r2SCAN meta-GGA gives Ni4Tb11Zn9 in Cmmm a V/N of 20.9 Å³/atom. r2SCAN meta-GGA gives a (113) slab of MnPd3Zn12 in P4/mmm a surface formation energy of 1.11 J/m2. HSE06 hybrid DFT predicts that NSc2Sn in P6_3/mmc has a calculated VBM–CBM gap of 0.00 eV. r2SCAN meta-GGA predicts that a (10-11) slab of Co4MnTh in P-6m2 has a surface formation energy of 1.99 J/m2.